At the DFT-r2SCAN level, V₂NiH₆ [Immm] shows a density of 4.87 g/cm³, an energy above the lowest-energy combination of other phases of 35 meV/atom, an E_coh of 3.27 eV per atom and an electronic DOS g(EF) of 0.22 per eV per atom.

According to DFT-r2SCAN, Na3Ni2OsO6 [C2/m] has a density of 6.21 g/cm³, an energy above the lowest-energy combination of other phases of -25 meV/atom and an E_coh of 4.62 eV per atom.

According to PBE+U, NiTeO₄ [I4₁md] has a density of 6.01 g/cm³ and an electronic DOS g(EF) of 0.02 per eV per atom.

At the DFT-r2SCAN level, Th3Mn2Co2Si4 [Immm] shows a density of 8.33 g/cm³, an energy above the lowest-energy combination of other phases of 34 meV/atom, an E_coh of 5.39 eV per atom and an electronic DOS g(EF) of 0.42 per eV per atom.

According to DFT-r2SCAN, NaSn₂As₂ [R-3m] has a density of 5.25 g/cm³, an E_coh of 2.98 eV per atom and an electronic DOS g(EF) of 0.30 per eV per atom.

At the r2SCAN+rVV10 level, CsInBr₃ [I4/m] shows a density of 4.38 g/cm³, an energy above the lowest-energy combination of other phases of 16 meV/atom and an E_coh of 2.99 eV per atom.

At the r2SCAN+U level, FeB₂O₃F₂ [Cm] shows a density of 3.41 g/cm³ and an energy above the lowest-energy combination of other phases of 16 meV/atom.

At the DFT-r2SCAN level, lanthanum trifluoride [P6₃/mmc] shows a density of 5.92 g/cm³ and an E_coh of 6.13 eV per atom. Experiment gives LaF3 (P-3c1) a density of 5.94 g/cm³ (given as specific gravity) and a cohesive energy of 6.13 eV per atom (heats of formation).

At the r2SCAN+U level, K2WBr6 [I4/m] shows a density of 4.25 g/cm³ and an energy above the lowest-energy combination of other phases of -70 meV/atom.

At the r2SCAN+rVV10 level, Pb₂XeI₂F₂ [I4/mmm] shows a density of 6.47 g/cm³, an energy above the lowest-energy combination of other phases of 6 meV/atom and an E_coh of 3.02 eV per atom.

According to DFT-r2SCAN, aragonite calcium carbonate has a density of 2.96 g/cm³, an energy above the lowest-energy combination of other phases of -223 meV/atom and an E_coh of 6.08 eV per atom. Experiment gives it a density of 2.94 g/cm³ (aragonite, 298 K). Experiment gives CaCO3 (R-3c) a cohesive energy of 2849.3 kJ/mol, or 5.9062 eV per atom (298 K, standard enthalpy of atomisation).

At the r2SCAN+rVV10 level, CsAs [P2₁/c] shows a density of 4.63 g/cm³, an energy above the lowest-energy combination of other phases of -12 meV/atom and an E_coh of 2.54 eV per atom.